Simulation summary

* EtCp adsorbed on Ru(10-15): rev-vdW-DF2 net Bader charge on the adsorbate -0.38 e, work function change on adsorption (one adsorbate per 1.35 nm²) -0.65 eV, highest harmonic wavenumber of the adsorbate 3098 cm-1
* the aqueous half-reaction [RuF(H2O)5]³⁺ + e⁻ ⇌ [RuF(H2O)5]²⁺: ωB97M-V/SMD//B3LYP-D4 with 12 explicit outer waters (remark: the method's mean absolute error on like measurements is 0.19 V) standard reduction potential vs SHE 1.61 V
* InSb, Cu atom occupying an In lattice site (Cu_In), in the growth that favours it most, with chemical potentials relative to the elements of 0 eV for Cu and -0.41 eV for In: r2SCAN+rVV10 with HSE06 band edges (remark: an unsure finite-size correction; not checked against measurements) formation energy with Fermi level at valence band top (charge -1) 1.52 eV, formation energy with Fermi level at valence band top (charge -2) 1.77 eV, formation energy with Fermi level in mid gap 1.34 eV
* wurtzite Al0.67Sc0.33N with Y on 8.33% of the cation sites, (0001) film at -1% biaxial strain, one quasi-random Al28Sc16Y4N48 cell, single domain: DFT-LDA (remark: not checked against measurements) elastic constant C11 280 GPa, elastic constant C12 159 GPa, elastic constant C13 140 GPa, elastic constant C33 199 GPa, elastic constant C44 88 GPa